Computed values

| Crystal | System | Theory | Remark | Result |
|---|---|---|---|---|
| reaction Rh(acac)(cod)* + H* → Rh(cod)* + Hacac* on Rh(111) | Hacac: acetylacetone (enol), acac: acetylacetonate, cod: 1,5-cyclooctadiene | harmonic transition-state theory on r²SCAN+rVV10//rev-vdW-DF2 | the same calculation in rev-vdW-DF2 missed its lab check on barriers; the path may rise further; a lower path, on which other bonds change too, may exist; only an estimate, as no saddle converged; the slab's lower magnetic state isn't used | log10 of the forward rate constant in s⁻¹ (200 °C, per site at unit coverages) -4.0; log10 of the forward rate constant in s⁻¹ (300 °C, per site at unit coverages) -0.7; log10 of the forward rate constant in s⁻¹ (400 °C, per site at unit coverages) 1.7; log10 of the backward rate constant in s⁻¹ (300 °C, per site at unit coverages) 2.0 |
| the reaction Mo(CH2CHCHCH2)2* → Mo(CH2CHCHCH2)* + CH2CHCHCH2* on Mo(110) | - | harmonic transition-state theory on RPBE//rev-vdW-DF2 | the barrier may be too low, as DFT didn't follow the whole path; the barrier may be far too high, as the path may not begin at the reactant's lowest pose | log10 of the forward rate constant in s⁻¹ (200 °C) 3.1; log10 of the forward rate constant in s⁻¹ (300 °C) 4.8; log10 of the forward rate constant in s⁻¹ (400 °C) 6.0; log10 of the backward rate constant in s⁻¹ (300 °C, per site at unit coverages) 3.4 |
| CHCHCHC(ads) → CHCHC(ads) + CH(ads) on Ru(0001) | - | harmonic transition-state theory on RPBE//rev-vdW-DF2 | - | log10 of the forward rate constant in s⁻¹ (200 °C) 4.3; log10 of the forward rate constant in s⁻¹ (300 °C) 5.9; log10 of the forward rate constant in s⁻¹ (400 °C) 7.0; log10 of the backward rate constant in s⁻¹ (300 °C, per site at unit coverages) 5.2 |
| surface reaction acac(ads) + O(ads) → CH3C(O)CC(CH3)O(ads) + OH(ads) on Ir(111) | acac: acetylacetonate | harmonic transition-state theory on rev-vdW-DF2 | this method missed its lab check on barriers | log10 of the forward rate constant in s⁻¹ (200 °C, per site at unit coverages) 5.7; log10 of the forward rate constant in s⁻¹ (300 °C, per site at unit coverages) 7.0; log10 of the forward rate constant in s⁻¹ (400 °C, per site at unit coverages) 8.0; log10 of the backward rate constant in s⁻¹ (300 °C, per site at unit coverages) 5.0 |
| Ir(CH2CCH2)(ads) → Ir(ads) + CH2CCH2(ads) on IrSi(011) (Si termination, axis order b < a < c) | - | harmonic transition-state theory on rev-vdW-DF2 | this method missed its lab check on barriers; DFT didn't follow the whole path | log10 of the forward rate constant in s⁻¹ (200 °C) 1.4; log10 of the forward rate constant in s⁻¹ (300 °C) 3.4; log10 of the forward rate constant in s⁻¹ (400 °C) 4.8; log10 of the backward rate constant in s⁻¹ (300 °C, per site at unit coverages) 8.7 |
| reaction cyclo[CH2CH2CH2CH2CH2]* → cyclo[CH2CH2CH2CH2CH]* + H* on Si-terminated C49-TiSi2(021) (axes a < c < b) | - | harmonic transition-state theory on r²SCAN+rVV10//rev-vdW-DF2 | the same calculation in rev-vdW-DF2 missed its lab check on barriers | log10 of the forward rate constant in s⁻¹ (200 °C) -0.4; log10 of the forward rate constant in s⁻¹ (300 °C) 1.8; log10 of the forward rate constant in s⁻¹ (400 °C) 3.4; log10 of the backward rate constant in s⁻¹ (300 °C, per site at unit coverages) -3.7; log10 of the reaction probability per collision from the gas (300 °C) -10.7 |